Simulation summary

| Compound | System | Method | Remark | q(E_F = E_VBM), Si [e] | Charge state of lowest formation energy at the Si conduction band minimum [e] |
|---|---|---|---|---|---|
| interstitial H near the Si(001)/Si₃N₄ interface | 8.5 Å deep in the Si from interface 1, bonds to 2 Si at charge +1 vs. 1 Si at charge -1 | TASK | one site in one model; shallow levels aren't counted | 1 | -1 |
| interstitial H near the Si(110)/SiO₂ interface | 0.1 Å deep in the Si from interface 2, bonds to 2 Si at charge +1 vs. 1 Si at charge -1 | HISS | one site in one model; shallow levels aren't counted; its depth differs with its charge | 1 | -1 |
| Si₄O₅N₂ on a Si(001) substrate | Si dangling bond (backed by three Si, a model of the Pb1 centre) with added O near the interface, 1.1 Å on the silicon side of interface no. 2 | DFT-HSE06 | one site in one model; shallow levels aren't counted; a lower structure may be missing; the passivant also bonds to other atoms; a nearby site is lower; a lower state of another sort isn't counted; includes a wider rearrangement of the stack | 1 | -1 |
| interstitial H near the interface of HfO2/SiO2 on Si(001) | 0.2 Å into the amorphous SiO2 from interface 1, the upper (001) face of Si against SiO2, bonded to 2 Si at charge +1, bonded to 1 Si at charge -1 | DFT-HSE06 | one site in one model; shallow levels aren't counted; its depth differs with its charge | 1 | -1 |
| Si dangling bond (backed by two Si and one O) with P in place of the Si near the interface of Al2O3 on Si(001) | distance from interface 2 0.6 Å, within Si, underside (001) face adjoining Al₂O₃ | TASK | one site in one model; shallow levels aren't counted | -1 | -2 |
| interstitial H near the interface of HfO2 on Si(001) | 7.9 Å into the Si from interface 2, the lower (001) face of Si against HfO2, bonded to 2 Si at charge +1, bonded to 1 Si at charge -1 | DFT-HSE06 | one site in one model; shallow levels aren't counted; its depth differs with its charge | 1 | -1 |
| near-interface V_O in a Hf₀.₅Zr₀.₅O₂/SiO₂/Si(001) heterostructure | 2.8 Å into the amorphous Hf0.5Zr0.5O2 from interface 3, the second interface of SiO2 with Hf0.5Zr0.5O2, at a site bonded to 1 Hf + 3 Zr | DFT-HSE06 | one site in one model; shallow levels aren't counted; the defect moves or rebonds away from this site; a lower structure may be missing | 2 | 0.00 |